DFT results

formula & symmetry & functional & result \\
\hline
LiCa2Rh3 & R-3m & r²SCAN & electrons per atom (filled shells, Rh 4d) 8.6; band centre from the Fermi level (filled shells, Rh 4d) -2.23 eV \\
VHf₂Sr₃O₉ & C2/m & r2SCAN+U & electrons per atom (filled shells, Hf 5d) 1.8; band centre from the valence band top (filled shells, Hf 5d) -4.35 eV; electrons per atom (filled shells, V 3d) 2.9; band centre from the valence band top (filled shells, V 3d) -3.59 eV; electrons per atom (filled shells, O 2p) 5.1; band centre from the valence band top (filled shells, O 2p) -3.29 eV \\
Ag₂NiCoLa₆ & R-3 & r²SCAN & electrons per atom (filled shells, Ni 3d) 8.8; band centre from the Fermi level (filled shells, Ni 3d) -2.55 eV; electrons per atom (filled shells, Ag 4d) 9.7; band centre from the Fermi level (filled shells, Ag 4d) -4.96 eV \\
MnMoB₃ & Cmcm & r²SCAN & electrons per atom (filled shells, Mo 4d) 5.1; band centre from the Fermi level (filled shells, Mo 4d) -4.60 eV; electrons per atom (filled shells, Mn 3d) 5.8; band centre from the Fermi level (filled shells, Mn 3d) -2.82 eV; electrons per atom (filled shells, B 2p) 2.5; band centre from the Fermi level (filled shells, B 2p) -6.24 eV \\
AlSrSi₂ & Pnma & r²SCAN & electrons per atom (filled shells, Al 3p) 2.1; band centre from the Fermi level (filled shells, Al 3p) -4.93 eV; electrons per atom (filled shells, Si 3p) 3.2; band centre from the Fermi level (filled shells, Si 3p) -3.39 eV \\
C₁₂H₁₀Cl₂N₂Zn & P-1 & r2SCAN+rVV10 & electrons per atom (filled shells, N 2p) 3.7; band centre from the valence band top (filled shells, N 2p) -4.60 eV; electrons per atom (filled shells, H 1s) 0.7; band centre from the valence band top (filled shells, H 1s) -5.79 eV; electrons per atom (filled shells, Zn 3d) 10; band centre from the valence band top (filled shells, Zn 3d) -4.93 eV \\
SnPtMg & Pnma & r²SCAN & electrons per atom (filled shells, Pt 5d) 9.2; band centre from the Fermi level (filled shells, Pt 5d) -3.73 eV; electrons per atom (filled shells, Sn 5s) 1.5; band centre from the Fermi level (filled shells, Sn 5s) -8.04 eV; electrons per atom (filled shells, Sn 5p) 3.1; band centre from the Fermi level (filled shells, Sn 5p) -3.73 eV \\
LaInSnGe & Pmmm & r²SCAN & electrons per atom (filled shells, La 5d) 2.4; band centre from the Fermi level (filled shells, La 5d) -2.75 eV; electrons per atom (filled shells, La 4f) 0.2; band centre from the Fermi level (filled shells, La 4f) -1.23 eV; electrons per atom (filled shells, In 5s) 1.2; band centre from the Fermi level (filled shells, In 5s) -5.21 eV \\
Sc3Ag4Ge2 & P-62m & r²SCAN & electrons per atom (filled shells, Ge 4p) 3.5; band centre from the Fermi level (filled shells, Ge 4p) -2.58 eV \\
beta-Al2TiO5 & Cmcm & r²SCAN & electrons per atom (filled shells, Al 3p) 0.6; band centre from the valence band top (filled shells, Al 3p) -3.79 eV; electrons per atom (filled shells, Ti 3d) 1.9; band centre from the valence band top (filled shells, Ti 3d) -3.27 eV; electrons per atom (filled shells, O 2p) 5.1; band centre from the valence band top (filled shells, O 2p) -2.56 eV \\
Sn₆Ga₇ & R-3m & r²SCAN & electrons per atom (filled shells, Ga 4s) 1.3; band centre from the Fermi level (filled shells, Ga 4s) -5.34 eV; electrons per atom (filled shells, Ga 4p) 1.8; band centre from the Fermi level (filled shells, Ga 4p) -4.53 eV; electrons per atom (filled shells, Sn 5s) 1.6; band centre from the Fermi level (filled shells, Sn 5s) -6.38 eV \\
InAg₄Sr₅ & P4/mmm & r²SCAN & electrons per atom (filled shells, Ag 4d) 9.9; band centre from the Fermi level (filled shells, Ag 4d) -4.87 eV; electrons per atom (filled shells, In 5s) 1.7; band centre from the Fermi level (filled shells, In 5s) -5.10 eV; electrons per atom (filled shells, In 5p) 2.9; band centre from the Fermi level (filled shells, In 5p) -1.09 eV \\
SbF₅ & I4/m & r2SCAN+rVV10 & electrons per atom (filled shells, Sb 5s) 0.6; band centre from the valence band top (filled shells, Sb 5s) -7.06 eV; electrons per atom (filled shells, Sb 5p) 0.8; band centre from the valence band top (filled shells, Sb 5p) -3.78 eV; electrons per atom (filled shells, F 2p) 5.6; band centre from the valence band top (filled shells, F 2p) -1.67 eV \\
Ni₂Y₂La & C2/c & r²SCAN & electrons per atom (filled shells, La 5d) 2.7; band centre from the Fermi level (filled shells, La 5d) -1.74 eV; electrons per atom (filled shells, La 4f) 0.2; band centre from the Fermi level (filled shells, La 4f) -1.37 eV; electrons per atom (filled shells, Y 4d) 2.0; band centre from the Fermi level (filled shells, Y 4d) -1.68 eV \\
CePaSi2O8 & I-4m2 & r²SCAN & electrons per atom (filled shells, Ce 5d) 1.2; band centre from the valence band top (filled shells, Ce 5d) -5.98 eV; electrons per atom (filled shells, Ce 4f) 1.1; band centre from the valence band top (filled shells, Ce 4f) -1.02 eV; electrons per atom (filled shells, Pa 6d) 1.5; band centre from the valence band top (filled shells, Pa 6d) -6.48 eV \\
AlZn₂CuLa & Imm2 & r²SCAN & electrons per atom (filled shells, Zn 3d) 9.9; band centre from the Fermi level (filled shells, Zn 3d) -7.25 eV; electrons per atom (filled shells, Al 3p) 2.9; band centre from the Fermi level (filled shells, Al 3p) -2.46 eV \\